Relaxed structures from a DFT study of Sn on Ga's site near the interface of amorphous SiO2 on amorphous InGaZnO4 (model 2)

They can include metastable forms and reference structures, such as a clean host or a free molecule. Learned potentials proposed many of the starting structures, and made any amorphous part.

A periodic cell (Ga19In20O150Si35SnZn20, charge +1), relaxed in r2SCAN:
245
Lattice="11 0 0 0 11 0 0 0 26.7144" pbc="T T T"
In 10.991 9.03 0.046
In 8.408 5.789 0.081
O 3.532 9.035 0.148
Zn 9.035 1.163 0.232
O 7.002 1.458 0.167
O 7.253 3.955 0.539
Zn 10.749 3.516 0.581
O 6.713 6.904 0.741
O 6.794 9.478 0.9
Zn 5.898 0.167 0.951
O 9.743 10.544 0.992
Ga 2.554 10.502 1.084
Zn 2.667 7.542 1.214
O 9.731 7.809 1.284
Zn 2.381 2.532 1.69
O 3.953 6.219 1.682
O 4.235 0.043 1.778
O 9.581 2.425 1.815
O 1.447 9.159 1.795
O 1.05 4.071 1.983
O 1.634 0.836 2.139
O 9.088 5.326 2.091
Zn 10.709 6.563 2.334
In 8.486 9.227 2.256
Zn 10.581 0.701 2.429
In 7.896 3.436 2.571
In 5.717 6.65 2.577
O 3.503 3.285 3.005
O 1.482 6.817 2.955
In 2.83 5.218 3.161
O 6.62 1.995 3.361
O 7.459 7.638 3.447
Ga 4.569 10.253 3.442
O 8.947 10.803 3.547
O 6.755 5.062 3.636
Ga 1.642 8.581 3.606
In 0.028 3.569 3.71
O 3.545 8.738 3.697
Ga 8.488 5.989 3.817
O 6.365 10.182 3.757
Zn 4.84 2.381 4.011
Zn 1.937 0.827 4.213
O 0.179 1.624 4.246
Ga 7.37 0.654 4.423
O 9.158 4.076 4.404
O 4.437 6.238 4.412
O 10.049 6.767 4.412
O 3.866 0.613 4.473
O 0.945 10.006 4.587
Zn 10.097 0.117 5.139
O 1.527 4.608 5.06
Zn 6.864 8.673 5.098
Ga 5.744 5.14 5.322
Ga 3.724 7.699 5.438
O 4.588 3.629 5.6
O 1.795 7.766 5.56
O 8.626 1.336 5.654
In 0.27 6.267 6.024
O 5.008 9.008 5.971
Ga 2.772 3.572 6.082
O 6.663 6.74 6.127
O 8.248 9.589 6.114
O 6.157 0.973 6.231
O 2.384 1.759 6.29
In 9.041 3.236 6.398
O 7.063 4.235 6.405
Ga 1.118 9.493 6.411
In 4.28 0.084 6.498
O 10.995 10.956 6.907
O 3.995 6.656 7.026
O 9.595 5.304 7.118
Zn 6.136 2.704 7.246
Zn 7.823 0.4 7.292
Ga 7.764 5.799 7.311
O 2.677 9.883 7.306
Ga 0.896 1.465 7.414
O 10.891 2.999 7.409
O 10.839 8.339 7.396
Zn 5.574 7.752 7.482
Ga 8.998 8.86 7.57
O 2.8 4.057 7.854
O 8.033 2.279 8.134
O 1.117 6.072 8.183
Ga 3.033 5.843 8.315
O 8.258 7.381 8.364
O 4.448 0.648 8.587
Zn 10.952 4.485 8.649
O 8.355 10.129 8.807
Zn 3.336 2.47 8.857
O 5.4 3.088 8.99
O 1.655 1.418 9.098
O 7.156 5.273 9.055
O 5.447 8.73 9.055
Sn 0.676 7.839 9.211
In 3.62 9.771 9.192
O 2.648 7.825 9.583
Ga 8.574 2.708 9.818
O 4.129 5.746 9.824
Ga 5.638 4.655 9.922
Ga 8.65 6.159 9.852
O 0.431 9.638 10.098
Zn 9.739 10.64 10.092
O 9.955 1.546 10.177
O 9.465 4.397 10.151
O 10.3 7.019 10.306
In 7.021 8.964 10.34
In 5.302 1.397 10.435
Ga 0.692 2.019 10.521
O 3.68 2.662 10.834
O 1.035 3.842 10.828
O 7.339 2.165 11.117
O 3.482 10.615 11.083
Ga 3.709 7.089 11.167
O 7.871 7.138 11.213
O 6.073 10.649 11.307
O 8.695 9.75 11.576
Ga 2.737 3.933 11.663
O 5.905 4.764 11.745
In 1.573 10.166 11.782
Zn 10.579 4.698 11.926
O 5.299 7.89 11.881
O 0.904 1.139 12.111
O 2.982 5.701 12.255
In 9.623 7.974 12.342
O 2.691 8.283 12.288
In 7.558 0.395 12.522
Zn 6.934 3.418 12.675
In 6.671 6.424 12.804
In 4.382 9.665 12.786
O 10.774 6.33 12.871
Zn 1.463 7.068 13.21
O 0.297 9.096 13.312
O 2.591 3.429 13.43
O 6.155 1.894 13.502
O 8.077 4.771 13.527
O 10.336 3.508 13.615
O 8.993 0.761 13.846
O 2.443 10.502 13.826
In 0.935 2.139 13.906
O 8.134 7.597 13.874
O 5.652 10.523 14.165
In 3.452 5.083 14.292
O 5.263 6.243 14.425
Si 1.129 9.877 14.511
Si 9.169 4.141 14.585
Si 5.606 1.034 14.774
O 0.164 0.098 15.011
O 2.16 6.519 15.096
Si 9.519 0.022 15.153
O 4.136 1.53 15.245
O 8.943 9.537 15.328
O 8.296 3.064 15.43
Si 8.146 8.146 15.4
O 4.009 8.262 15.618
O 1.632 2.505 15.745
Si 5.281 7.258 15.729
O 9.835 5.072 15.752
O 6.579 8.177 15.833
O 1.415 8.926 15.773
O 6.595 1.194 16.058
Si 2.509 7.783 16.075
Si 3.155 2.422 16.156
O 3.881 3.99 16.166
O 9.185 0.827 16.501
Si 7.985 1.903 16.505
O 8.867 7.29 16.541
O 5.069 6.239 16.967
Si 9.39 5.875 17.097
Si 4.64 4.758 17.447
O 3.162 1.954 17.685
O 2.545 7.53 17.651
O 5.913 3.912 17.876
O 8.217 5.11 17.906
O 7.983 2.466 18.012
O 10.558 6.182 18.17
O 0.743 0.786 18.417
Si 7.398 3.87 18.532
O 3.615 4.841 18.662
Si 2.01 1.777 18.802
Si 2.569 7.928 19.224
O 1.388 3.194 19.264
O 9.863 9.778 19.263
O 2.986 9.464 19.481
Si 10.848 0.057 19.574
Si 10.847 6.554 19.732
O 1.121 7.539 19.799
O 2.884 1.092 19.985
O 3.641 7.046 20.03
O 7.376 3.899 20.138
Si 3.782 5.454 20.166
O 9.913 1.14 20.36
O 9.673 7.429 20.444
O 0.111 5.151 20.516
Si 2.55 10.617 20.546
Si 9.279 8.994 20.609
O 0.952 10.519 20.645
Si 1.245 3.994 20.666
O 5.244 5.23 20.735
O 2.639 4.741 21.045
O 7.686 9.056 20.964
Si 6.489 4.456 21.379
Si 9.382 0.594 21.802
O 0.972 2.864 21.789
O 9.809 9.982 21.843
O 7.759 0.545 21.902
O 3.181 10.5 22
Si 7.228 10.017 22.222
O 5.884 3.24 22.25
O 7.326 5.489 22.262
O 5.637 9.879 22.314
O 10.029 1.515 22.956
Si 4.398 10.616 23.029
Si 0.453 2.262 23.185
O 4.885 1.105 23.407
O 9.61 4.984 23.399
O 8.819 7.406 23.37
Si 8.255 5.884 23.52
Si 5.321 2.634 23.617
O 7.826 9.73 23.713
O 1.384 1.216 24.026
O 3.967 3.375 24.183
O 0.467 3.477 24.238
O 0.937 6.007 24.27
Si 8.866 8.673 24.377
O 3.891 9.919 24.386
Si 10.773 4.896 24.489
O 6.473 2.827 24.757
O 3.213 7.347 24.802
O 10.302 9.189 24.832
O 7.553 5.638 24.926
Si 2.051 6.372 25.384
O 5.585 8.311 25.446
Si 4.004 8.653 25.368
Si 1.215 1.26 25.65
Si 3.472 3.528 25.71
O 8.166 8.183 25.792
O 2.749 4.957 25.913
O 10.236 4.918 26.044
O 10.799 1.825 26.205
O 2.395 2.355 26.249
O 1.539 10.799 26.254
Si 6.378 2.915 26.375
Si 6.74 8.247 26.541
O 1.295 7.142 26.591
O 4.769 3.184 26.674

A periodic cell (Ga19In20O150Si35SnZn20, charge +1), relaxed in r2SCAN:
245
Lattice="11 0 0 0 11 0 0 0 26.7144" pbc="T T T"
In 10.99 9.035 0.049
In 8.401 5.771 0.072
O 3.541 9.036 0.148
Zn 9.033 1.172 0.239
O 6.998 1.451 0.18
O 7.252 3.946 0.544
Zn 10.753 3.521 0.59
O 6.713 6.895 0.732
Zn 5.894 0.15 0.947
O 6.8 9.47 0.901
O 9.743 10.554 0.997
Ga 2.559 10.499 1.079
Zn 2.67 7.54 1.21
O 9.739 7.829 1.294
Zn 2.388 2.538 1.696
O 3.958 6.218 1.679
O 4.233 0.049 1.781
O 9.584 2.43 1.823
O 1.454 9.16 1.793
O 1.055 4.07 1.992
O 1.63 0.839 2.129
O 9.086 5.334 2.082
Zn 10.71 6.572 2.334
In 8.493 9.244 2.265
Zn 10.579 0.713 2.433
In 7.903 3.446 2.587
In 5.723 6.656 2.571
O 3.503 3.288 3.02
O 1.491 6.817 2.951
In 2.837 5.222 3.166
O 6.617 2.026 3.396
O 7.461 7.655 3.437
Ga 4.576 10.268 3.448
O 6.759 5.079 3.639
Ga 1.647 8.578 3.601
O 8.948 10.834 3.556
In 0.037 3.573 3.724
O 3.55 8.752 3.696
Ga 8.494 6.002 3.815
O 6.372 10.211 3.761
Zn 4.837 2.406 4.045
Zn 1.946 0.806 4.172
O 0.214 1.632 4.272
O 9.166 4.084 4.402
O 4.443 6.253 4.401
O 10.059 6.791 4.382
O 3.859 0.627 4.48
Ga 7.373 0.687 4.453
O 0.951 10.003 4.579
Zn 10.096 0.136 5.143
O 1.525 4.615 5.085
Zn 6.875 8.696 5.084
Ga 5.743 5.165 5.33
Ga 3.734 7.714 5.426
O 4.565 3.667 5.637
O 1.804 7.765 5.564
O 8.646 1.378 5.678
In 0.237 6.277 6.029
O 5.008 9.03 5.97
Ga 2.762 3.601 6.121
O 6.683 6.774 6.105
O 8.25 9.612 6.113
O 6.167 0.99 6.233
O 2.452 1.781 6.373
In 9.071 3.287 6.441
O 7.054 4.255 6.396
Ga 1.123 9.478 6.401
In 4.283 0.102 6.504
O 0.001 10.942 6.9
O 9.569 5.337 7.039
O 4.047 6.643 6.995
Zn 6.166 2.724 7.247
Zn 7.847 0.433 7.308
Ga 7.778 5.83 7.291
O 2.673 9.893 7.31
Ga 0.915 1.428 7.403
O 10.941 2.991 7.421
O 10.828 8.342 7.389
Zn 5.612 7.777 7.461
Ga 8.986 8.866 7.569
O 2.7 4.105 7.932
O 1.146 6.115 8.142
O 8.049 2.311 8.155
Ga 3.07 5.959 8.33
O 8.259 7.395 8.388
O 4.469 0.623 8.598
Zn 0.65 4.26 8.664
Zn 3.366 2.44 8.841
O 8.346 10.138 8.806
O 5.373 3.086 8.972
O 7.162 5.27 9.018
O 1.659 1.421 9.098
O 5.439 8.695 9.063
Sn 0.652 7.828 9.204
In 3.625 9.749 9.187
O 2.647 7.784 9.552
O 4.161 5.749 9.822
Ga 8.576 2.713 9.855
Ga 5.664 4.648 9.903
Ga 8.669 6.093 9.861
O 0.43 9.628 10.092
Zn 9.723 10.619 10.105
O 9.946 1.522 10.187
O 10.305 6.99 10.313
In 7.032 8.92 10.329
In 5.311 1.371 10.442
O 9.313 4.365 10.379
Ga 0.679 1.97 10.528
O 1.036 3.836 10.71
O 3.672 2.621 10.832
O 7.316 2.097 11.115
O 3.469 10.585 11.077
Ga 3.727 7.064 11.175
O 7.872 7.104 11.208
O 6.056 10.596 11.311
Ga 2.732 3.909 11.633
O 8.693 9.715 11.578
O 5.918 4.727 11.729
In 1.567 10.136 11.785
Zn 10.501 4.663 11.937
O 5.304 7.858 11.897
O 0.908 1.121 12.119
O 2.986 5.667 12.236
In 9.623 7.931 12.335
O 2.687 8.25 12.271
In 7.535 0.342 12.536
Zn 6.954 3.381 12.656
In 6.68 6.382 12.8
In 4.388 9.639 12.775
O 10.78 6.289 12.876
Zn 1.464 7.032 13.196
O 0.294 9.068 13.304
O 2.535 3.416 13.396
O 6.156 1.876 13.511
O 10.324 3.469 13.628
O 8.062 4.731 13.558
O 2.44 10.468 13.823
O 8.976 0.716 13.855
In 0.917 2.106 13.924
O 8.143 7.552 13.872
O 5.654 10.502 14.159
In 3.439 5.042 14.28
O 5.252 6.203 14.411
Si 1.124 9.844 14.507
Si 9.162 4.103 14.605
Si 5.605 1.011 14.776
O 0.159 0.068 15.009
O 2.158 6.484 15.088
O 4.13 1.505 15.239
Si 9.512 10.979 15.158
O 8.956 9.485 15.331
Si 8.143 8.103 15.395
O 8.306 3.022 15.457
O 4.004 8.229 15.601
O 1.639 2.491 15.748
Si 5.276 7.225 15.709
O 9.839 5.039 15.761
O 6.57 8.151 15.805
O 1.408 8.89 15.767
O 6.586 1.16 16.067
Si 2.506 7.75 16.065
Si 3.161 2.398 16.16
O 3.889 3.963 16.159
O 9.174 0.773 16.512
Si 7.98 1.855 16.521
O 8.836 7.243 16.551
O 5.077 6.213 16.956
Si 9.391 5.84 17.106
Si 4.651 4.734 17.439
O 2.549 7.506 17.642
O 3.169 1.931 17.688
O 5.923 3.887 17.869
O 8.239 5.057 17.924
O 7.972 2.413 18.031
O 10.561 6.171 18.169
O 0.747 0.77 18.414
Si 7.4 3.827 18.541
O 3.626 4.818 18.654
Si 2.014 1.759 18.804
Si 2.575 7.91 19.214
O 1.393 3.178 19.261
O 9.862 9.765 19.262
O 2.992 9.447 19.47
Si 10.851 0.041 19.572
Si 10.852 6.542 19.73
O 1.128 7.525 19.793
O 2.885 1.074 19.987
O 3.649 7.029 20.017
O 7.372 3.861 20.146
Si 3.791 5.437 20.156
O 9.924 1.128 20.359
O 9.681 7.417 20.446
O 0.118 5.138 20.513
Si 2.553 10.595 20.541
Si 9.283 8.982 20.611
O 0.956 10.494 20.637
Si 1.251 3.981 20.663
O 5.252 5.217 20.728
O 2.647 4.727 21.037
O 7.69 9.044 20.968
Si 6.492 4.442 21.381
Si 9.388 0.584 21.801
O 0.979 2.854 21.788
O 9.814 9.971 21.843
O 7.766 0.536 21.9
O 3.183 10.477 21.995
Si 7.233 10.009 22.223
O 5.881 3.238 22.263
O 7.336 5.481 22.25
O 5.642 9.874 22.315
O 10.034 1.508 22.954
Si 4.398 10.607 23.026
Si 0.457 2.256 23.185
O 4.875 1.1 23.401
O 9.617 4.979 23.395
O 8.824 7.4 23.368
Si 8.26 5.878 23.513
Si 5.316 2.626 23.624
O 7.83 9.724 23.714
O 1.385 1.212 24.03
O 3.964 3.369 24.19
O 0.471 3.473 24.236
O 0.941 6.003 24.27
Si 8.871 8.667 24.377
O 3.892 9.912 24.385
Si 10.778 4.893 24.488
O 6.465 2.81 24.767
O 3.221 7.341 24.806
O 10.306 9.187 24.831
O 7.551 5.627 24.916
Si 2.053 6.37 25.386
O 5.593 8.312 25.444
Si 4.011 8.649 25.368
Si 1.213 1.26 25.654
Si 3.47 3.525 25.717
O 8.174 8.173 25.791
O 2.747 4.955 25.919
O 10.237 4.913 26.042
O 10.798 1.829 26.209
O 2.393 2.353 26.256
O 1.537 10.797 26.255
Si 6.373 2.906 26.385
Si 6.748 8.241 26.539
O 1.297 7.144 26.59
O 4.765 3.182 26.683

A periodic cell (Ga19In20O150Si35SnZn20, charge +1), relaxed in HSE06:
245
Lattice="11 0 0 0 11 0 0 0 26.7144" pbc="T T T"
In 8.37 5.704 0.028
In 0.014 9.051 0.041
O 6.987 1.42 0.145
O 3.556 9.061 0.116
Zn 9.037 1.166 0.212
O 7.248 3.907 0.522
Zn 10.756 3.52 0.569
O 6.74 6.871 0.717
Zn 5.896 0.097 0.896
O 6.835 9.439 0.894
O 9.765 10.565 0.982
Ga 2.574 10.52 1.084
Zn 2.705 7.571 1.197
O 9.8 7.872 1.308
Zn 2.395 2.549 1.692
O 3.999 6.26 1.679
O 4.257 0.036 1.777
O 9.57 2.428 1.78
O 1.492 9.168 1.794
O 1.05 4.075 1.974
O 9.09 5.339 2.035
O 1.664 0.849 2.142
In 8.534 9.242 2.245
Zn 10.758 6.564 2.281
Zn 10.596 0.725 2.413
In 7.923 3.447 2.569
In 5.764 6.662 2.565
O 3.532 3.321 2.981
O 1.526 6.825 2.957
In 2.885 5.246 3.138
O 6.649 2.036 3.382
O 7.492 7.663 3.419
Ga 4.589 10.29 3.455
O 8.953 10.809 3.547
O 6.795 5.089 3.626
Ga 1.68 8.6 3.607
In 0.06 3.574 3.702
O 3.576 8.774 3.702
Ga 8.522 6.008 3.764
O 6.378 10.216 3.78
Zn 4.856 2.411 4.007
Zn 1.938 0.821 4.231
O 0.182 1.636 4.219
O 10.093 6.769 4.337
Ga 7.395 0.682 4.414
O 9.191 4.079 4.365
O 4.486 6.27 4.383
O 3.88 0.639 4.496
O 0.956 10.011 4.596
O 1.564 4.599 5.024
Zn 10.104 0.136 5.138
Zn 6.921 8.707 5.087
Ga 5.781 5.181 5.319
Ga 3.77 7.726 5.416
O 1.838 7.806 5.532
O 4.61 3.674 5.577
O 8.633 1.365 5.656
In 0.354 6.275 5.889
O 5.041 9.031 5.973
Ga 2.805 3.573 6.063
O 6.734 6.782 6.094
O 8.278 9.614 6.16
O 6.162 0.998 6.261
O 2.35 1.791 6.281
In 9.037 3.262 6.388
O 7.089 4.271 6.407
Ga 1.13 9.519 6.431
In 4.318 0.077 6.507
O 0.018 10.998 6.895
O 9.629 5.337 6.98
O 4.102 6.641 6.967
Zn 7.833 0.409 7.304
Zn 6.171 2.736 7.263
Ga 7.831 5.863 7.283
O 2.706 9.891 7.297
Ga 0.875 1.518 7.421
O 10.857 3.045 7.47
Zn 5.633 7.776 7.462
O 10.863 8.428 7.485
Ga 9.001 8.875 7.628
O 2.846 4.031 7.843
O 1.29 6.155 7.894
O 8.042 2.275 8.156
Ga 3.121 5.822 8.224
O 8.319 7.376 8.403
Zn 10.994 4.671 8.485
O 4.425 0.632 8.605
Zn 3.301 2.439 8.876
O 8.296 10.106 8.865
O 5.41 3.081 9.006
O 7.112 5.329 8.983
O 1.61 1.389 9.109
O 5.421 8.71 9.057
Sn 0.624 7.654 9.199
In 3.605 9.739 9.18
O 2.559 7.837 9.643
O 4.139 5.774 9.783
O 10.482 6.161 9.758
Ga 8.521 2.582 9.887
Ga 5.638 4.667 9.891
Ga 8.604 5.982 9.913
O 9.928 1.431 10.183
Zn 9.623 10.555 10.216
In 5.291 1.388 10.414
In 6.946 8.912 10.39
Ga 0.643 1.951 10.547
O 0.057 9.149 10.466
O 9.046 4.222 10.57
O 3.671 2.643 10.838
O 0.973 3.739 10.924
O 7.258 1.993 11.15
O 3.321 10.529 11.053
Ga 3.699 7.054 11.17
O 8.013 7.139 11.22
O 5.919 10.598 11.335
Ga 2.684 3.871 11.684
O 5.971 4.768 11.698
O 8.519 9.745 11.689
In 1.488 10.033 11.816
Zn 10.461 4.649 11.919
O 5.334 7.847 11.85
O 0.846 1.034 12.129
O 2.99 5.644 12.236
O 2.735 8.233 12.35
In 9.584 8.088 12.456
In 7.378 0.327 12.636
Zn 6.977 3.386 12.613
O 10.786 6.434 12.558
In 4.344 9.665 12.741
In 6.712 6.386 12.793
Zn 1.436 7.042 13.216
O 0.301 9.037 13.418
O 2.583 3.406 13.459
O 6.125 1.949 13.57
O 8.036 4.712 13.615
O 10.329 3.499 13.664
O 2.417 10.476 13.838
O 8.897 0.658 13.896
In 0.919 2.116 13.888
O 8.138 7.526 13.925
O 5.624 10.557 14.123
In 3.447 5.076 14.281
O 5.254 6.234 14.398
Si 9.149 4.085 14.64
Si 1.13 9.876 14.575
Si 5.567 1.051 14.8
O 0.125 0.076 15.035
O 2.14 6.516 15.078
Si 9.483 10.954 15.188
O 4.094 1.506 15.268
Si 8.128 8.087 15.448
O 8.982 9.438 15.356
O 8.342 2.987 15.507
O 4.002 8.227 15.625
O 1.598 2.469 15.735
Si 5.272 7.229 15.714
O 9.818 5.058 15.77
O 6.554 8.17 15.825
O 1.437 8.936 15.838
O 6.553 1.159 16.086
Si 2.506 7.76 16.081
Si 3.115 2.417 16.156
O 3.85 3.98 16.162
Si 7.958 1.821 16.548
O 9.121 0.71 16.554
O 8.785 7.222 16.612
O 5.081 6.198 16.942
Si 9.374 5.821 17.134
Si 4.643 4.727 17.435
O 2.552 7.465 17.647
O 3.14 1.963 17.685
O 5.917 3.875 17.84
O 8.245 5.011 17.944
O 7.939 2.374 18.057
O 10.551 6.157 18.182
O 0.741 0.781 18.418
Si 7.379 3.797 18.541
O 3.649 4.824 18.671
Si 2.004 1.767 18.808
Si 2.574 7.901 19.208
O 1.39 3.182 19.277
O 9.868 9.77 19.256
O 2.987 9.441 19.439
Si 10.855 0.041 19.571
Si 10.854 6.541 19.735
O 1.128 7.522 19.785
O 2.889 1.066 19.969
O 3.644 7.036 20.028
O 7.333 3.843 20.14
Si 3.795 5.447 20.169
O 9.931 1.127 20.359
O 9.69 7.425 20.444
O 0.125 5.145 20.523
Si 2.561 10.585 20.515
Si 9.293 8.988 20.601
O 0.966 10.49 20.625
Si 1.256 3.989 20.672
O 5.249 5.243 20.759
O 2.65 4.734 21.041
O 7.705 9.051 20.954
Si 6.487 4.445 21.38
Si 9.4 0.584 21.798
O 0.986 2.863 21.795
O 9.825 9.973 21.832
O 7.782 0.533 21.903
O 3.206 10.452 21.959
O 7.366 5.473 22.221
Si 7.256 10.006 22.216
O 5.879 3.243 22.26
O 5.668 9.873 22.3
O 10.046 1.507 22.948
Si 4.414 10.596 22.994
Si 0.462 2.26 23.185
O 4.867 1.095 23.364
O 9.637 4.988 23.383
O 8.835 7.395 23.354
Si 8.275 5.874 23.487
Si 5.31 2.614 23.607
O 7.851 9.713 23.705
O 1.392 1.217 24.024
O 3.964 3.357 24.174
O 0.473 3.475 24.233
O 0.962 6 24.271
Si 8.888 8.653 24.368
O 3.92 9.898 24.351
Si 10.791 4.899 24.479
O 6.459 2.784 24.748
O 3.241 7.34 24.793
O 10.316 9.17 24.833
O 7.548 5.611 24.874
Si 4.03 8.649 25.349
Si 2.078 6.372 25.378
O 5.609 8.307 25.449
Si 1.223 1.27 25.645
Si 3.478 3.524 25.699
O 8.191 8.147 25.774
O 2.778 4.96 25.903
O 10.235 4.921 26.024
O 10.808 1.831 26.19
O 2.396 2.366 26.241
O 1.551 10.815 26.258
Si 6.367 2.871 26.363
Si 6.774 8.217 26.529
O 1.331 7.147 26.582
O 4.767 3.166 26.66

A periodic cell (Ga19In20O150Si35SnZn20, charge +1), relaxed in HSE06:
245
Lattice="11 0 0 0 11 0 0 0 26.7144" pbc="T T T"
In 8.35 5.681 0.033
O 6.962 1.403 0.138
In -0.001 9.036 0.053
O 3.547 9.05 0.118
Zn 9.018 1.146 0.198
O 7.229 3.892 0.531
Zn 10.728 3.504 0.588
O 6.732 6.859 0.729
Zn 5.876 0.081 0.899
O 6.819 9.424 0.902
O 9.75 10.551 0.978
Ga 2.56 10.517 1.077
Zn 2.694 7.561 1.198
O 9.794 7.861 1.338
Zn 2.363 2.567 1.693
O 3.984 6.253 1.704
O 4.24 0.018 1.784
O 9.531 2.402 1.762
O 1.481 9.165 1.789
O 1.009 4.078 2
O 9.065 5.327 2.047
O 1.646 0.853 2.128
Zn 10.738 6.532 2.298
In 8.519 9.232 2.252
Zn 10.575 0.734 2.402
In 7.911 3.427 2.577
In 5.75 6.653 2.578
O 3.485 3.32 3.011
O 1.506 6.822 2.955
In 2.868 5.256 3.176
O 6.624 2.027 3.392
O 7.47 7.646 3.442
Ga 4.566 10.268 3.462
O 8.941 10.807 3.538
O 6.773 5.076 3.638
Ga 1.653 8.586 3.6
O 3.544 8.758 3.725
In 0.077 3.597 3.769
Ga 8.504 5.995 3.776
O 6.357 10.197 3.777
Zn 4.828 2.403 4.015
Zn 1.932 0.819 4.198
O 0.18 1.637 4.219
Ga 7.377 0.66 4.405
O 9.174 4.057 4.372
O 4.454 6.261 4.418
O 10.073 6.722 4.384
O 3.863 0.627 4.49
O 0.951 10.005 4.583
Zn 10.102 0.135 5.128
O 1.539 4.631 5.081
Zn 6.867 8.685 5.101
Ga 5.76 5.158 5.321
Ga 3.726 7.716 5.447
O 8.614 1.335 5.648
O 4.592 3.666 5.595
O 1.791 7.78 5.565
In 0.279 6.291 6.014
O 5.01 9.021 5.984
Ga 2.789 3.6 6.103
O 6.656 6.739 6.144
O 8.254 9.587 6.124
O 6.145 0.985 6.264
O 2.386 1.798 6.3
In 9.024 3.235 6.372
O 7.077 4.242 6.403
Ga 1.13 9.512 6.412
In 4.284 0.095 6.514
O 0.019 10.981 6.888
O 3.971 6.686 7.036
O 9.597 5.315 7.076
Zn 7.819 0.398 7.288
Zn 6.151 2.717 7.262
Ga 7.771 5.804 7.31
O 2.688 9.899 7.314
Ga 0.897 1.494 7.409
O 10.869 3.009 7.375
O 10.85 8.371 7.413
Zn 5.56 7.759 7.491
Ga 9.004 8.864 7.578
O 2.814 4.088 7.869
O 8.047 2.287 8.134
O 1.1 6.088 8.181
Ga 3.019 5.875 8.332
O 8.283 7.374 8.353
O 4.431 0.654 8.608
Zn 10.895 4.515 8.588
O 8.356 10.123 8.812
Zn 3.323 2.493 8.883
O 5.406 3.104 9.002
O 1.63 1.466 9.101
O 7.151 5.295 9.052
O 5.451 8.741 9.068
Sn 0.665 7.848 9.218
In 3.625 9.768 9.2
O 2.628 7.821 9.582
Ga 8.581 2.711 9.819
O 4.133 5.769 9.83
Ga 5.637 4.676 9.924
Ga 8.64 6.178 9.858
O 9.466 4.409 10.13
O 0.427 9.636 10.115
Zn 9.734 10.638 10.104
O 9.948 1.547 10.203
O 10.284 7.043 10.304
In 7.014 8.988 10.348
In 5.319 1.417 10.418
Ga 0.682 2.016 10.548
O 3.706 2.667 10.853
O 1.038 3.816 10.903
O 7.343 2.174 11.118
O 3.46 10.574 11.091
Ga 3.696 7.078 11.189
O 7.852 7.157 11.215
O 6.071 10.674 11.291
O 8.677 9.75 11.583
Ga 2.741 3.908 11.703
O 5.928 4.781 11.742
In 1.56 10.151 11.797
Zn 10.575 4.694 11.939
O 5.277 7.891 11.905
O 0.911 1.127 12.131
O 2.996 5.678 12.274
In 9.601 7.979 12.349
O 2.668 8.262 12.292
In 7.543 0.402 12.52
Zn 6.923 3.42 12.684
In 6.66 6.433 12.809
In 4.355 9.653 12.789
O 10.752 6.341 12.855
Zn 1.44 7.063 13.229
O 0.286 9.084 13.32
O 6.162 1.883 13.511
O 2.603 3.424 13.47
O 10.328 3.488 13.628
O 8.068 4.753 13.562
O 2.43 10.475 13.831
O 8.956 0.699 13.87
In 0.936 2.143 13.915
O 8.119 7.591 13.879
O 5.62 10.518 14.148
In 3.45 5.086 14.311
O 5.26 6.235 14.436
Si 1.115 9.863 14.518
Si 9.162 4.112 14.603
Si 5.6 1.019 14.771
O 0.148 0.077 15.017
O 2.158 6.515 15.099
O 4.141 1.532 15.248
Si 9.508 10.98 15.171
O 8.306 3.026 15.447
Si 8.137 8.116 15.412
O 8.964 9.486 15.363
O 4.007 8.247 15.628
Si 5.277 7.247 15.739
O 1.634 2.47 15.752
O 9.841 5.035 15.767
O 6.572 8.167 15.842
O 1.412 8.913 15.777
O 6.59 1.158 16.053
Si 2.506 7.775 16.079
Si 3.156 2.412 16.16
O 3.868 3.984 16.176
O 9.169 0.782 16.517
Si 7.976 1.861 16.51
O 8.832 7.232 16.543
O 5.065 6.225 16.971
Si 9.391 5.837 17.106
Si 4.644 4.744 17.449
O 2.542 7.51 17.648
O 3.172 1.943 17.687
O 5.923 3.901 17.849
O 8.244 5.056 17.927
O 7.96 2.419 18.017
O 10.559 6.174 18.166
O 0.76 0.779 18.421
Si 7.394 3.83 18.528
O 3.64 4.825 18.677
Si 2.027 1.764 18.806
Si 2.575 7.913 19.216
O 1.411 3.18 19.272
O 9.882 9.772 19.255
O 2.99 9.448 19.459
Si 10.865 0.046 19.572
Si 10.856 6.543 19.724
O 1.132 7.52 19.793
O 2.902 1.071 19.98
O 3.65 7.04 20.024
O 7.348 3.86 20.129
Si 3.791 5.451 20.172
O 9.93 1.128 20.353
O 9.691 7.425 20.436
O 0.121 5.139 20.502
Si 2.564 10.595 20.532
Si 9.298 8.988 20.595
O 0.969 10.505 20.637
Si 1.256 3.99 20.664
O 5.246 5.236 20.756
O 7.709 9.05 20.95
O 2.643 4.744 21.046
Si 6.49 4.444 21.372
Si 9.4 0.583 21.792
O 0.982 2.868 21.79
O 9.825 9.973 21.829
O 7.782 0.53 21.902
O 3.205 10.456 21.976
O 7.358 5.474 22.222
Si 7.259 10.002 22.214
O 5.886 3.24 22.254
O 5.669 9.87 22.299
O 10.043 1.508 22.943
Si 4.421 10.595 23.001
Si 0.459 2.261 23.18
O 4.876 1.094 23.366
O 9.62 4.975 23.394
O 8.83 7.385 23.363
Si 8.263 5.867 23.493
Si 5.311 2.616 23.603
O 7.851 9.706 23.704
O 1.387 1.218 24.021
O 3.961 3.354 24.169
O 0.467 3.473 24.234
O 0.941 5.997 24.277
Si 8.881 8.645 24.375
O 3.934 9.899 24.362
Si 10.776 4.89 24.488
O 6.454 2.79 24.75
O 3.223 7.343 24.786
O 10.31 9.158 24.842
O 7.531 5.608 24.878
Si 2.065 6.37 25.375
Si 4.024 8.641 25.351
O 5.598 8.282 25.456
Si 1.213 1.269 25.643
Si 3.468 3.521 25.693
O 8.182 8.141 25.783
O 2.774 4.961 25.897
O 10.22 4.907 26.034
O 10.796 1.823 26.189
O 2.38 2.373 26.241
O 1.547 10.813 26.25
Si 6.351 2.86 26.365
Si 6.764 8.202 26.536
O 1.321 7.139 26.585
O 4.752 3.159 26.659
